formula & case & theory & remark & E$_{seg}$ relative to the same defect in bulk Al$_3$Sc (negative = bound) [eV] \\
\hline
diffusion of the pair of substitutional S and a vacancy on Al sites along the coincidence interface of Al3Sc(111) with two sheets of graphene & matched at 3:16 surface cells, rotated by 30°, graphene strained by 1.8% and 1.8% & RPBE+D4 & the same calculation in r2SCAN missed its lab check; an idealized interface & -2.14 \\